r²SCAN run on ScAgGa (P6_3/mmc, no. 194) finished: Sc 3d PDOS at EF (states/eV/Sc atom) = 1.09, Ag 4d PDOS at EF (states/eV/Ag atom) = 0.10, Ga 4s PDOS at EF (states/eV/Ga atom) = 0.019, Ga 4p PDOS at EF (states/eV/Ga atom) = 0.42
r²SCAN run on Pd7Cu4Ag (C2/m) finished: Pd 4d PDOS at EF (states/eV/Pd atom) = 0.92, Cu 3d PDOS at EF (states/eV/Cu atom) = 0.23, Ag 4d PDOS at EF (states/eV/Ag atom) = 0.086
r²SCAN run on CrCoRh2 (I4/mmm, no. 139) finished: Cr 3d PDOS at EF (states/eV/Cr atom) = 0.67, Co 3d PDOS at EF (states/eV/Co atom) = 0.68, Rh 4d PDOS at EF (states/eV/Rh atom) = 0.55
r²SCAN run on ScPd5Ga2 (I4/mmm) finished: Sc 3d PDOS at EF (states/eV/Sc atom) = 0.24, Pd 4d PDOS at EF (states/eV/Pd atom) = 0.16, Ga 4s PDOS at EF (states/eV/Ga atom) = 0.029, Ga 4p PDOS at EF (states/eV/Ga atom) = 0.24
r²SCAN+U run on Bi2NiSbO8 (Cmmm, no. 65) finished: Bi 6s PDOS at EF (states/eV/Bi atom) = 0.22, Bi 6p PDOS at EF (states/eV/Bi atom) = 0.006, Ni 3d PDOS at EF (states/eV/Ni atom) = 0.053, Sb 5s PDOS at EF (states/eV/Sb atom) = 0.021, Sb 5p PDOS at EF (states/eV/Sb atom) = 0.019, O 2p PDOS at EF (states/eV/O atom) = 0.12
r²SCAN run on Mg4PtSn3 (P4/mmm, no. 123) finished: Pt 5d PDOS at EF (states/eV/Pt atom) = 0.28, Sn 5s PDOS at EF (states/eV/Sn atom) = 0.085, Sn 5p PDOS at EF (states/eV/Sn atom) = 0.43
r²SCAN run on Ca2Mn2Ni15 (R-3m) finished: Ca 3d PDOS at EF (states/eV/Ca atom) = 0.17, Mn 3d PDOS at EF (states/eV/Mn atom) = 0.27, Ni 3d PDOS at EF (states/eV/Ni atom) = 1.00
r²SCAN run on CoTi3Se6 (R-3, no. 148) finished: Co 3d PDOS at EF (states/eV/Co atom) = 0.31, Ti 3d PDOS at EF (states/eV/Ti atom) = 1.11, Se 4p PDOS at EF (states/eV/Se atom) = 0.089
r²SCAN run on Nb2S3 (C2/m) finished: Nb 4d PDOS at EF (states/eV/Nb atom) = 0.69, S 3p PDOS at EF (states/eV/S atom) = 0.12
r²SCAN run on ScZr3 (Pmmn, no. 59) finished: Sc 3d PDOS at EF (states/eV/Sc atom) = 0.52, Zr 4d PDOS at EF (states/eV/Zr atom) = 0.67
r²SCAN run on Sr2Ga3Al4Si (P-4m2) finished: Sr 4d PDOS at EF (states/eV/Sr atom) = 0.14, Ga 4s PDOS at EF (states/eV/Ga atom) = 0.035, Ga 4p PDOS at EF (states/eV/Ga atom) = 0.21, Al 3p PDOS at EF (states/eV/Al atom) = 0.12, Si 3p PDOS at EF (states/eV/Si atom) = 0.21
r²SCAN+rVV10 run on RbNiNpS3 (P2_1/m, no. 11) finished: Ni 3d PDOS at EF (states/eV/Ni atom) = 0.56, Np 6d PDOS at EF (states/eV/Np atom) = 0.038, Np 5f PDOS at EF (states/eV/Np atom) = 0.55, S 3p PDOS at EF (states/eV/S atom) = 0.062
r²SCAN+rVV10 run on Sr2Pt4Bi3Sb (P-4m2) finished: Sr 4d PDOS at EF (states/eV/Sr atom) = 0.40, Pt 5d PDOS at EF (states/eV/Pt atom) = 0.34, Bi 6s PDOS at EF (states/eV/Bi atom) = 0.045, Bi 6p PDOS at EF (states/eV/Bi atom) = 0.50, Sb 5s PDOS at EF (states/eV/Sb atom) = 0.11, Sb 5p PDOS at EF (states/eV/Sb atom) = 0.33
r²SCAN run on Ti (P6_3/mmc, no. 194) finished: Ti 3d PDOS at EF (states/eV/Ti atom) = 1.10
r²SCAN run on Fe5Rh4Pd (P4/mmm) finished: Fe 3d PDOS at EF (states/eV/Fe atom) = 1.35, Rh 4d PDOS at EF (states/eV/Rh atom) = 0.27, Pd 4d PDOS at EF (states/eV/Pd atom) = 0.35
r²SCAN run on SrMgAu4Al2 (R-3m) finished: Sr 4d PDOS at EF (states/eV/Sr atom) = 0.43, Au 5d PDOS at EF (states/eV/Au atom) = 0.075, Al 3p PDOS at EF (states/eV/Al atom) = 0.43
r²SCAN run on Hf6Al7 (R-3m, no. 166) finished: Hf 5d PDOS at EF (states/eV/Hf atom) = 0.65, Al 3p PDOS at EF (states/eV/Al atom) = 0.082
r²SCAN run on Hf6Sn2P (P-62m, no. 189) finished: Hf 5d PDOS at EF (states/eV/Hf atom) = 0.44, Sn 5s PDOS at EF (states/eV/Sn atom) = 0.004, Sn 5p PDOS at EF (states/eV/Sn atom) = 0.10, P 3p PDOS at EF (states/eV/P atom) = 0.043
r²SCAN run on Sc2NiSn6 (Cmmm, no. 65) finished: Sc 3d PDOS at EF (states/eV/Sc atom) = 0.54, Ni 3d PDOS at EF (states/eV/Ni atom) = 0.18, Sn 5s PDOS at EF (states/eV/Sn atom) = 0.030, Sn 5p PDOS at EF (states/eV/Sn atom) = 0.21
r²SCAN+rVV10 run on HfCl3 (P6_3/mcm, no. 193) finished: Hf 5d PDOS at EF (states/eV/Hf atom) = 0.31, Cl 3p PDOS at EF (states/eV/Cl atom) = 0.025
r²SCAN run on Zr2GaSi (P2_1/m, no. 11) finished: Zr 4d PDOS at EF (states/eV/Zr atom) = 0.68, Ga 4s PDOS at EF (states/eV/Ga atom) = 0.005, Ga 4p PDOS at EF (states/eV/Ga atom) = 0.092, Si 3p PDOS at EF (states/eV/Si atom) = 0.060
r²SCAN run on Zr2Co3Cu (P6_3/mmc, no. 194) finished: Zr 4d PDOS at EF (states/eV/Zr atom) = 1.10, Co 3d PDOS at EF (states/eV/Co atom) = 0.97, Cu 3d PDOS at EF (states/eV/Cu atom) = 0.13
r²SCAN+rVV10 run on Tl4Sn5Sb8Se24 (C2/m, no. 12) finished: Tl 6s PDOS at EF (states/eV/Tl atom) = 0.008, Tl 6p PDOS at EF (states/eV/Tl atom) = 0.014, Sn 5s PDOS at EF (states/eV/Sn atom) = 0.064, Sn 5p PDOS at EF (states/eV/Sn atom) = 0.009, Sb 5s PDOS at EF (states/eV/Sb atom) = 0.058, Sb 5p PDOS at EF (states/eV/Sb atom) = 0.012
r²SCAN run on CoNiRhPt (I-4m2) finished: Co 3d PDOS at EF (states/eV/Co atom) = 0.67, Ni 3d PDOS at EF (states/eV/Ni atom) = 0.65, Rh 4d PDOS at EF (states/eV/Rh atom) = 0.64, Pt 5d PDOS at EF (states/eV/Pt atom) = 0.44